Simulation summary

1. amorphous In-Zn oxide (In:Zn = 1:2), O atom (bonded to 4 Zn; 3.96 Å from the defect) at an O vacancy (charge +2; the missing O was bonded to 3 Zn; nearest metals Zn at 2.1 Å, Zn at 2.2 Å, Zn at 2.8 Å, Zn at 2.8 Å and Zn at 3.2 Å): DFT-r2SCAN (remark: not checked against measurements; a learned potential made the glass; without the cell's charged background, about 0.2 eV higher per unit of positive charge; with the core hole its sign may differ) O 1s binding energy shift in the initial-state approximation, relative to the O mean in the pristine film -0.14 eV, initial-state ΔBE(O 1s) vs. the same atom without the defect -0.19 eV